DFT results

Formula & Symmetry & System & Functional & Result \\
\hline
O4VZr & P2/c, monoclinic & - & r2SCAN+rVV10, without spin-orbit coupling, averaged at 300 K, over all directions & average effective mass of holes 2.33 m0 \\
wurtzite MgSe & P63mc, hexagonal & (10-10) face & r2SCAN+rVV10 & surface energy per unit area 0.59 J m⁻² \\